First-principles data

| formula | case | functional | remark | result |
|---|---|---|---|---|
| fluorinated monoclinic HfO2(-111) at a coverage of 18.3 F nm⁻² | one impact of a neutral 50 eV Xe atom, normal-incidence trajectory, lateral offset 1.14 Å from F (1.0 Å above top) and 1.30 Å from Hf (0.5 Å below top), T = 0 K | RPBE on r²SCAN geometries | not checked against measurements; one trajectory, not a mean | lasting energy change (of the relaxed slab and whatever left it, at rest, over the untouched slab and the free projectile) 1.75 eV |
| GaN(0001) partially Cl-terminated, 3 Cl to every 4 top-layer Ga | one impact of a neutral 25 eV Ar atom, normal-incidence trajectory, lateral offset 1.42 Å from Cl (1.8 Å above top) and 0.16 Å from Ga (0.1 Å below top), T = 0 K | PBEsol on r²SCAN geometries | not checked against measurements; one trajectory, not a mean; too near zero to tell its sign | lasting energy change (of the relaxed slab and whatever left it, at rest, over the untouched slab and the free projectile) 0.19 eV |
| Mo(110) + 0.5 ML O (3-fold hollow, 2×1) | one impact of a neutral 50 eV Ar atom, incident at 75° from the normal, on a line that passes 1.74 Å from O 1.1 Å above the top and 1.92 Å from O 1.1 Å above the top, slab at 0 K | RPBE on r²SCAN geometries | not checked against measurements; one trajectory, not a mean | lasting energy change (of the relaxed slab and whatever left it, at rest, over the untouched slab and the free projectile) 0.36 eV |
| amorphous SiO2 with 1.4 free OH groups per nm² | one impact of a neutral 5 eV O atom, impacting along the normal, with in-plane distances of 0.34 Å from O (0.6 Å below the surface top) and 1.46 Å from Si (1.2 Å below the surface top), at 0 K | r2SCAN meta-GGA | not checked against measurements; one trajectory, not a mean; a learned potential made the glass | lasting energy change (of the relaxed slab holding the O and whatever left it, at rest, over the untouched slab and the free projectile) -2.33 eV |
| Si(100)-(2×1):H with one H per dimer Si atom | one impact of a neutral 50 eV Ar atom, incident at 75° from the normal, on a line that passes 1.61 Å from H 1.4 Å above the top and 0.75 Å from H 1.4 Å above the top, slab at 0 K | r²SCAN+rVV10 on r²SCAN geometries | not checked against measurements; one trajectory, not a mean | lasting energy change (of the relaxed slab and whatever left it, at rest, over the untouched slab and the free projectile) 2.80 eV |
| clean (100) surface of tungsten | one impact of a neutral 25 eV He atom, impacting along the normal, in-plane distances 0.81 Å from the uppermost W and 1.67 Å from an W 1.5 Å below the top, at 0 K | r2SCAN meta-GGA | not checked against measurements; one trajectory, not a mean; too near zero to tell its sign | lasting energy change (of the relaxed slab and whatever left it, at rest, over the untouched slab and the free projectile) -0.11 eV |
| clean (111) surface of copper | one impact of a neutral 50 eV Ar atom, 0 K slab, normal-incidence trajectory whose line lies 1.39 Å and 1.43 Å from two Cu atoms at the top | r2SCAN meta-GGA | not checked against measurements; a longer run might end differently; one trajectory, not a mean | lasting energy change (of the relaxed slab and whatever left it, at rest, over the untouched slab and the free projectile) 2.02 eV |
| bare Ge(100), with buckled dimers (p(2×2)) | one impact of a neutral 50 eV Ar atom, incident along the normal, aimed at a point 0.1 Å from the middle of the widest gap between the top atoms, on a line that passes 1.88 Å from Ge 1.6 Å below the top and 0.26 Å from Ge 3.0 Å below the top, slab at 0 K | r²SCAN+rVV10 on r²SCAN geometries | not checked against measurements; not converged with the k-mesh; one trajectory, not a mean; too near zero to tell its sign | lasting energy change (of the relaxed slab and whatever left it, at rest, over the untouched slab and the free projectile) 0.30 eV |
| restructured a-Si3N4 with NH2 and NH | one impact of a neutral 5 eV O atom, incident along the normal, aimed at a point 0.1 Å from the highest Si atom, on a line that passes 0.60 Å from H 0.7 Å above the top and 0.66 Å from N at the top, slab at 0 K | PBEsol on r²SCAN geometries | not checked against measurements; a longer run might end differently; one trajectory, not a mean; a learned potential made the glass | lasting energy change (of the relaxed slab holding the O and whatever left it, at rest, over the untouched slab and the free projectile) -2.35 eV |